Calculated properties

r2SCAN+rVV10 run on clean (001) face of HfO2 in the monoclinic phase, surface Hf atom (bonded to 4 O and 2 H; 0.8 Å below the adsorbate-free surface's top heavy atom) beside reacted Si2H6 (split into H5Si2 (on Hf and O) and H (on Hf)), at a coverage of 0.95/nm² (remark: the surface is metastable, as it has a lower form; other products may be lower) finished: shortest Hf–O bond length = 1.91 angstrom, d_max(Hf–O) = 2.12 angstrom, shortest Hf–H bond length = 1.97 angstrom, d_max(Hf–H) = 2.18 angstrom